Simulation summary

Al4 As3 Sb1 (#8), Cd-for-Al substitution (site 3 of 6), sublattice concentration 1/24 | HSE06 | theoretical widest DOS gap near the Fermi level EF: 1.756 eV | theoretical ε(lowest unoccupied) − ε(highest occupied): 0.000 eV
intermetallic Ti2V3Al (#38) | PBEsol | volume: 14.5 Å³/atom
Ga8 Ge3 O4 Si1 (#5) | r2SCAN | E_f: -0.62 eV atom⁻¹
V3Mn (Pm-3n) | PBEsol | electronic density of states near the Fermi level (within about 0.4 eV): 1.103 states/eV per atom